First-principles data

r2SCAN shifted to the HSE06 gap run on LiTlSrO3 (#11) finished: theoretical absorption onset energy minus bandgap = 0.33 eV, direct absorption onset at α = 10 μm⁻¹ = 3.58 eV, direct absorption coefficient at 589 nm = 0.00 per μm, η_max of an ideal 0.5 μm thick solar cell (direct transitions only) = 6.0 %
r2SCAN run on CaZnSiO4 (Cmcm) finished: B/G = 2.63, P-wave velocity VP = 7.09 km/s, transverse elastic wave velocity vt = 3.56 km/s, Debye-averaged speed of sound = 4.00 km/s, Debye temp. = 519 K, κL,min = 1.5 W/m·K
r2SCAN run on ordered Mg7Ga0.5Al0.5 (#38) finished: shear modulus G = 19.4 GPa, Young's modulus = 50.4 GPa, transverse contraction ratio = 0.30, density = 2.10 g/cm^3, B = 42.7 GPa, A^U = 0.15
r2SCAN run on lithium superoxide (#61) finished: E_hull = 97 meV atom⁻¹, energy of cohesion = 3.35 eV/atom, density = 2.29 g/cm^3
r2SCAN+rVV10 run on NdUH2Br4 (#187) finished: net magnetic moment excluding 4f moments = 0.00 μB per formula unit
HSE06 run on RbAg2AsS4 (#121) finished: theoretical bandgap = 1.70 eV
r2SCAN run on YCuZn (C2/m) finished: width of the hyperbolic region = 0.00 eV, mean imaginary dielectric constant ε₂ due to interband transitions at wavelengths of 800 to 2500 nm = 45
r2SCAN run on Gd2MnSbO7 (#74), Mössbauer hyperfine parameters of 121Sb finished: isomer shift (IS) at the Sb site relative to InSb = 7.76 mm/s, quadrupolar coupling constant at the Sb nucleus = -6.54 mm/s, EFG Vzz (Sb) = 14.9 ×10²¹ V/m², EFG asymmetry parameter η at the Sb site = 0.34
r2SCAN run on Sr2Ir4GaSi3 (#115) finished: theoretical bandgap = 0.00 eV
r2SCAN run on Y2Pt4InGe3 (P-4m2) finished: DOS at EF with SOC = 0.53 per eV per atom
HSE06 run on Tl3(SeO4)F (#215) finished: theoretical direct band gap = 4.06 eV, theoretical electronic band gap Eg with SOC included = 3.37 eV, theoretical minimum direct band gap with spin-orbit coupling = 3.90 eV
r2SCAN+rVV10 run on SrMn2Sb2 (#164) finished: average Bader volume per Sr atom = 20.4 Å³, average Bader volume per Mn atom = 17.2 Å³, average Bader volume per Sb atom = 42.0 Å³